non-spin-polarized r²SCAN+rVV10//rev-vdW-DF2 in VASP predicts that the reaction BBB* → B2* + B* on CsCl-type RuSi(110) (remark: the same calculation in rev-vdW-DF2 missed its lab check; these minima needn't be the lowest) has an intrinsic forward barrier from the minimum immediately before the transition state of 0.241 eV and a reverse reaction barrier, Eb,rev, from the minimum reached by downhill relaxation from the TS to the product side of 0.346 eV.